Calculated properties

- Cl-terminated Si(001)-(2×1) under −3.0% in-plane strain, reaction SiH4(g) + Cl* → H* + SiH3Cl(g) (exchange with a surface group; the two bonds swap partners) at a surface Si atom, 2.22 nm² simulation cell: RPBE//r2SCAN+rVV10 (remark: not checked against measurements) precursor-state adsorption energy before reaction (negative = bound) 0.11 eV, energy of the separated products relative to the separated reactants -0.27 eV, product-complex energy relative to the separated reactants (products adsorbed, not yet desorbed) 1.03 eV
- α-cristobalite SiO2(101) with 4.9 single silanols per nm², etch step (*O)GeF3 + HCl(g) → *OH + GeClF3(g) (HCl breaking the last Ge-O back bond; once the site has reacted with 2 HF; Ge in place of the reacting Si atom; the site also has a dative bond to *OH), 1.63 nm² cell: r2SCAN+rVV10 (remark: not checked against measurements) adsorption energy of the pre-reaction complex (negative if exothermic) -0.43 eV, ΔE_rxn with reactants and products at infinite separation 0.02 eV, reaction energy ΔE at the most favourable site found (isolated reactants to isolated products) -0.14 eV, adsorbed product complex energy with respect to the isolated reactants -0.51 eV